La₄Pt₃Rh (Pmm2)
functional: r²SCAN
remark: metallic, and in good metals electrons carry most of the heat
bulk over shear modulus: 4.05
longitudinal sound speed: 3.35 km/s
transverse sound speed: 1.44 km/s
mean sound speed: 1.63 km/s
Debye temperature: 166 K
minimum lattice thermal conductivity: 0.41 W/(m K)

InPd₅Y₁₂ (Immm)
functional: r²SCAN
remark: metallic, and in good metals electrons carry most of the heat
bulk over shear modulus: 2.33
longitudinal sound speed: 4.04 km/s
transverse sound speed: 2.11 km/s
mean sound speed: 2.36 km/s
Debye temperature: 236 K
minimum lattice thermal conductivity: 0.52 W/(m K)

C₄H₈CdO₆ (P2₁/c)
functional: r2SCAN+rVV10
bulk over shear modulus: 2.03
longitudinal sound speed: 3.96 km/s
transverse sound speed: 2.16 km/s
mean sound speed: 2.41 km/s
Debye temperature: 347 K
minimum lattice thermal conductivity: 1.1 W/(m K)

P₂YbZn₂ (P3̄m1)
functional: r²SCAN
bulk over shear modulus: 1.59
longitudinal sound speed: 4.68 km/s
transverse sound speed: 2.74 km/s
mean sound speed: 3.03 km/s
Debye temperature: 342 K
minimum lattice thermal conductivity: 0.81 W/(m K)

Co₂NiTe₆ (P3̄1m)
functional: r2SCAN+rVV10
remark: metallic, and in good metals electrons carry most of the heat
bulk over shear modulus: 2.29
longitudinal sound speed: 3.27 km/s
transverse sound speed: 1.72 km/s
mean sound speed: 1.92 km/s
Debye temperature: 203 K
minimum lattice thermal conductivity: 0.47 W/(m K)

S₃ScY (Pnma)
functional: r²SCAN
bulk over shear modulus: 2.09
longitudinal sound speed: 6.08 km/s
transverse sound speed: 3.29 km/s
mean sound speed: 3.67 km/s
Debye temperature: 394 K
minimum lattice thermal conductivity: 0.92 W/(m K)

Sr2Si5N8 (Pmn21)
functional: r²SCAN
bulk over shear modulus: 1.73
longitudinal sound speed: 8.75 km/s
transverse sound speed: 5.00 km/s
mean sound speed: 5.55 km/s
Debye temperature: 719 K
minimum lattice thermal conductivity: 2.0 W/(m K)

Ag6TeO6 (R-3)
functional: r²SCAN
bulk over shear modulus: 4.25
longitudinal sound speed: 3.42 km/s
transverse sound speed: 1.45 km/s
mean sound speed: 1.64 km/s
Debye temperature: 201 K
minimum lattice thermal conductivity: 0.60 W/(m K)

C₁₁H₁₁NOS₂ (P1̄)
functional: r2SCAN+rVV10
bulk over shear modulus: 2.21
longitudinal sound speed: 3.67 km/s
transverse sound speed: 1.95 km/s
mean sound speed: 2.18 km/s
Debye temperature: 300 K
minimum lattice thermal conductivity: 0.90 W/(m K)

Ba₅GaPd₂ (I4/mcm)
functional: r²SCAN
remark: metallic, and in good metals electrons carry most of the heat
bulk over shear modulus: 2.48
longitudinal sound speed: 2.56 km/s
transverse sound speed: 1.31 km/s
mean sound speed: 1.47 km/s
Debye temperature: 131 K
minimum lattice thermal conductivity: 0.26 W/(m K)

Bi₂Te (I4₁/amd)
functional: r2SCAN+rVV10
remark: metallic, and in good metals electrons carry most of the heat
bulk over shear modulus: 2.29
longitudinal sound speed: 3.00 km/s
transverse sound speed: 1.58 km/s
mean sound speed: 1.76 km/s
Debye temperature: 161 K
minimum lattice thermal conductivity: 0.32 W/(m K)

Ag₄Al₄Sr (I4/m)
functional: r²SCAN
remark: metallic, and in good metals electrons carry most of the heat
bulk over shear modulus: 2.44
longitudinal sound speed: 4.49 km/s
transverse sound speed: 2.31 km/s
mean sound speed: 2.59 km/s
Debye temperature: 279 K
minimum lattice thermal conductivity: 0.67 W/(m K)